Calculated properties

## PbRa$_2$TeO$_6$(110) surface (Fm-3m, No. 225), 12.3 Å slab
r2SCAN+rVV10 results
VBM depth below vacuum: 5.21 eV